Simulation summary

PBE0-D3(BJ)/SMD//B3LYP-D4 run on Zr–N bond cleavage in Zr(OH)3-NH2 (a cluster model of an oxidized zirconium nitride surface) by H3PO4 in aqueous solution, 3 additional explicit waters, etchant concentration 1 mol/L, via initial coordination of the entering group to the metal (remark: this method missed its lab check; includes the metal's uptake of water; the metal may hold too few waters) finished: free energy of the Zr–O bond-forming transition state TS1 relative to the isolated reactants at 25 °C = -81.4 kJ mol⁻¹
LDA on r2SCAN+rVV10 geometries run on free-standing (111) slab of polar orthorhombic (Pca21) Hf0.5Zr0.5O2 with 6 cation layers, polar axis c, Hf and Zr in alternate planes, 1×2 cell, with 2 × (OH⁻ added on the positive face and H⁺ added on the negative face), doped with 1 Si for Hf per 91 Å² cell, dopants in the outermost cation layer at the polarization's positive face (remark: not checked against measurements; includes a lasting rearrangement of the host; sensitive to the arrangement of H) finished: doping-induced change in the vacuum level difference (positive polar surface minus negative polar surface) = -0.07 eV
PBEsol on HSE06 geometries run on alpha-Al2O3 (R-3c), Ga on Al's site next to La on Al's site, charge +1, spin 1/2, about C1 symmetry, nucleus: O with 2 Al at 1.89 to 1.94 Å, 1 Ga at 1.94 Å, 1 O at 2.13 Å and 1 La at 2.22 Å, 2.13 Å from the atom with the most spin finished: isotropic ¹⁷O HFCC = -45.3 MHz, ¹⁷O anisotropic hfi parameter (A∥ − a)/2 = -47.5 MHz, C_Q(¹⁷O) = -3.22 MHz, Voronoi spin population of the atom = 0.286 electrons
HSE06 run on periclase (MgO), F(O)-F(O) pair, charge +1, spin 1/2, about D2h symmetry, nucleus: O with 6 Mg at 2.09 to 2.12 Å, 3.64 Å from the atom with the most spin, mean of 8 alike (remark: this charge is never the stable one) finished: smallest-magnitude principal value of the ¹⁷O hyperfine tensor = -14.7 MHz, ¹⁷O A-tensor eigenvalue of intermediate magnitude = -14.7 MHz, ¹⁷O A-tensor eigenvalue of largest magnitude = -15.6 MHz, core-polarization contribution to the ¹⁷O isotropic hyperfine coupling constant = -0.21 MHz